Calculated properties

* TaOF3 (tantalum oxytrifluoride) (space group Imm2, #44): r²SCAN+rVV10 density 6.69 g/cm³, energy above competing phases 55 meV/atom
* Sr2ZnWN4 (space group I-4): r2SCAN density 6.36 g/cm³, cohesive energy 4.89 eV/atom
* RbK7ZnSn (space group P3m1, #156): r2SCAN density 1.41 g/cm³, energy above competing phases 36 meV/atom, cohesive energy 1.21 eV/atom, states at Fermi level 0.60 per eV per atom
* BaPdAl (space group P4/nmm, #129): PBEsol density 5.64 g/cm³, states at Fermi level 0.63 per eV per atom
* GaBrCl (space group C2/m): r²SCAN+D4 density 3.46 g/cm³
* PdP4S5 (space group P42/mnm): r2SCAN density 2.56 g/cm³, energy above competing phases 23 meV/atom, cohesive energy 3.53 eV/atom
* ordered Sr0.5Ca0.5O (space group R-3m, #166): r²SCAN+rVV10 density 4.34 g/cm³, energy above competing phases 28 meV/atom, cohesive energy 5.60 eV/atom
* CuAuS (space group Cmme): r2SCAN density 7.35 g/cm³, energy above competing phases 73 meV/atom, cohesive energy 3.55 eV/atom
* CaMgZr2N4 (space group R3m, #160): r2SCAN density 4.82 g/cm³, energy above competing phases 78 meV/atom, cohesive energy 5.90 eV/atom
* C14 zirconium dialuminide: PBE density 4.53 g/cm³, energy above competing phases -37 meV/atom, cohesive energy 4.89 eV/atom, states at Fermi level 0.35 per eV per atom [experiment: density 4.56 g/cm³ (C14, MgZn2 type Laves phase, calculated from X-ray cell)]
* YOSe (space group P4/nmm, #129): r2SCAN density 5.48 g/cm³, energy above competing phases 138 meV/atom, cohesive energy 5.88 eV/atom, states at Fermi level 0.12 per eV per atom
* LuBC (space group Cmcm, #63): r²SCAN+rVV10 density 9.30 g/cm³, energy above competing phases 32 meV/atom, cohesive energy 6.84 eV/atom, states at Fermi level 0.17 per eV per atom
* Mg2IrH4 (space group C2/m): r2SCAN density 5.81 g/cm³, energy above competing phases 0 meV/atom, cohesive energy 3.27 eV/atom, states at Fermi level 0.11 per eV per atom
* Pb2PaO4Cl (space group P4/mmm, #123): r²SCAN+rVV10 density 9.13 g/cm³, energy above competing phases -52 meV/atom, cohesive energy 5.74 eV/atom
* ScAsSe (space group P4/nmm, #129): rev-vdW-DF2 density 5.66 g/cm³, energy above competing phases 3 meV/atom, states at Fermi level 0.21 per eV per atom
* NiGaAl (space group F-43m, #216): r2SCAN density 5.81 g/cm³, energy above competing phases 80 meV/atom, cohesive energy 4.09 eV/atom, states at Fermi level 0.40 per eV per atom